Computed values

yttrium manganese iron oxide YMnFeO₄ (space group C2/m); r2SCAN meta-GGA; ΔHf: -2.55 eV atom⁻¹